Simulation summary

| Crystal | Space group | Method | Remark | Result |
|---|---|---|---|---|
| Cu3Pb | P-6m2 | MACE-MPA-0 (machine-learned potential) | - | elastic constant C11 53.11 GPa; elastic constant C12 64.52 GPa; elastic constant C13 61.94 GPa; elastic constant C33 82.65 GPa; elastic constant C44 39.64 GPa |
| Ti | Im-3m | DFT (PBE) | doubtful: the cell is unstable against strain in DFT | elastic constant C11 92.72 GPa; elastic constant C12 113.7 GPa; elastic constant C44 41.21 GPa |